Calculated properties

When an O-site vacancy (VO) in wurtzite beryllium oxide (total spin moment of 0 μB in the 0 charge state and 1 μB in the -1 charge state) is calculated with DD-r²SCAN (remark: one charge is never the lowest (negative U)), the E(1−/0) - E<sub>VBM</sub> is 9.83 eV and the E<sub>CBM</sub> - E(1−/0) is 1.88 eV. When a C–Na defect pair (C<sub>Si</sub>–Na<sub>i</sub>) in silicon (total spin moment of 0 μB in the +1 charge state and 1 μB in the 0 charge state) is calculated with r2SCAN (remark: one charge is never the lowest (negative U); the pair isn't bound at some charges; this method missed its lab check), the E(0/1+) - E<sub>VBM</sub> is 0.71 eV and the E<sub>CBM</sub> - E(0/1+) is 0.06 eV. When Sc on Hf's site next to Ta on Hf's site in HfZrO4 (Pc) (an ordered alloy, in its lowest form at each charge) is calculated with r2SCAN (remark: not checked against measurements), the E(1−/0) - E<sub>VBM</sub> is 4.09 eV, the rate of change with pressure of E<sub>T</sub> − E<sub>V</sub> for the (0/-1) level is 15 meV/GPa and the d(E<sub>C</sub> − E<sub>T</sub>)/dp, 0/-1 level is -2 meV/GPa. When a H–O defect pair (H<sub>i</sub>–O<sub>i</sub>) in monoclinic gallium oxide (spin-polarized, total moment 1 μB at charge state 0 and 0 μB at charge state -1, not the lowest-energy structure but a metastable one at charge state 0) is calculated with HSE06 (remark: one charge is never the lowest (negative U)), the E(1−/0) - E<sub>VBM</sub> is 1.73 eV and the E<sub>CBM</sub> - E(1−/0) is 2.48 eV. We ran DD-RSH-CAM on Ar at an interstitial site (Ar<sub>i</sub>) in silicon carbodiimide nitride (#41) (remark: the carriers may be the host's own; a lower state may be missing; a charge may not be stable; this method missed its lab check) and found that its E(2−/0) - E<sub>VBM</sub> is 5.84 eV, its E<sub>CBM</sub> - E(2−/0) is 1.62 eV, its E(4−/2−) - E<sub>VBM</sub> is 6.63 eV and its E<sub>CBM</sub> - E(4−/2−) is 0.83 eV. We ran HISS on N on O's site in HfSiO4 (I41/amd) (net spin 1 μB at charge +4 and 2 μB at charge +3) (remark: it has rearranged away from the named sites; the same atoms are lower as another defect; one charge is never the lowest (negative U); the spin is unsure; this method missed its lab check) and found that its E(3+/4+) - E<sub>VBM</sub> is 3.41 eV and its E<sub>CBM</sub> - E(3+/4+) is 4.80 eV. We ran r2SCAN on a Sc–Y defect pair (ScHf–YHf) in monoclinic hafnium oxide (#14) (energetically preferred configuration in each charge state) (remark: the pair may not be bound; its two charges lie on unlike sites or axes; not checked against measurements) and found that its E(2−/0) - E<sub>VBM</sub> is 0.34 eV, its rate of change with pressure of E<sub>T</sub> − E<sub>V</sub> for the (0/-2) level is 2 meV/GPa and its d(E<sub>C</sub> − E<sub>T</sub>)/dp, 0/-2 level is 3 meV/GPa. We ran r2SCAN on Re on the Al site (ReAl) in sapphire (alumina) (total spin moment of 0 μB in the +4 charge state and 1 μB in the +3 charge state) (remark: an unsure charge correction; this method missed its lab check) and found that its E(3+/4+) - E<sub>VBM</sub> is 0.02 eV and its E<sub>CBM</sub> - E(3+/4+) is 7.13 eV. When Mo at an interstitial site (Mo<sub>i</sub>) in 2H-tungsten disulfide (#194) is calculated with HSE06 (remark: a lower state may be missing; less sure for a partly filled d or f shell; a charge may not be stable; this method missed its lab check), the E(1−/0) - E<sub>VBM</sub> is 1.37 eV and the E<sub>CBM</sub> - E(1−/0) is 0.22 eV. When Si at an interstitial site (Si<sub>i</sub>) in ordered Ga<sub>0.25</sub>Al<sub>0.75</sub>P (#215) (atomically ordered alloy) is calculated with r²SCAN with HSE06 band edges (remark: a lower state may be missing; the guest may have taken a host atom's site; an unsure finite-size correction), the E(2+/4+) - E<sub>VBM</sub> is 0.66 eV and the E<sub>CBM</sub> - E(2+/4+) is 1.65 eV. We ran DD-r²SCAN on a B–H defect pair (B<sub>Al</sub>–H<sub>i</sub>) in aluminum nitride (spin-polarized, total moment 1 μB at charge state 0 and 0 μB at charge state -1, not the lowest-energy structure but a metastable one at charge state 0) (remark: one charge is never the lowest (negative U)) and found that its E(1−/0) - E<sub>VBM</sub> is 2.46 eV and its E<sub>CBM</sub> - E(1−/0) is 4.19 eV. When Br on As's site in luzonite Ga3AlAs4 (P-43m) (an ordered alloy) is calculated with HSE06, the E(0/2+) - E<sub>VBM</sub> is 1.45 eV and the E<sub>CBM</sub> - E(0/2+) is 0.22 eV. We ran r2SCAN on an Y–H defect pair (Y<sub>Zr</sub>–H<sub>i</sub>) in monoclinic zirconia (energetically preferred configuration in each charge state) (remark: the pair may not be bound; not checked against measurements) and found that its E(2−/0) - E<sub>VBM</sub> is 3.45 eV, its rate of change with pressure of E<sub>T</sub> − E<sub>V</sub> for the (0/-2) level is 29 meV/GPa and its d(E<sub>C</sub> − E<sub>T</sub>)/dp, 0/-2 level is -28 meV/GPa. We ran r2SCAN on an Al–Si defect pair (AlSi–SiC) in 4H-silicon carbide (energetically preferred configuration in each charge state) (remark: not checked against measurements) and found that its E(0/1+) - E<sub>VBM</sub> is 0.39 eV, its rate of change with pressure of E<sub>T</sub> − E<sub>V</sub> for the (+1/0) level is 12 meV/GPa and its d(E<sub>C</sub> − E<sub>T</sub>)/dp, +1/0 level is -9 meV/GPa. We ran G0W0 from r²SCAN + r²SCAN relaxation energies on Pt at an interstitial site (Pt<sub>i</sub>) in alpha-quartz germanium dioxide (remark: a lower state may be missing; spin-orbit coupling matters here, and is left out; less sure for a partly filled d or f shell; an unsure finite-size correction; a charge may not be stable; the host's gap may be too narrow; not converged with the cell's size; not checked against measurements) and found that its E(1+/2+) - E<sub>VBM</sub> is 3.50 eV. When Br on Se's site in Zn4SeS3 (P-43m) (an ordered alloy) is calculated with r²SCAN with HSE06 band edges + a hydrogenic model with r²SCAN's band mass (remark: the host's gap may be too narrow; this method missed its lab check), the E(0/1+) - E<sub>VBM</sub> is 3.00 eV and the E<sub>CBM</sub> - E(0/1+) is 0.03 eV.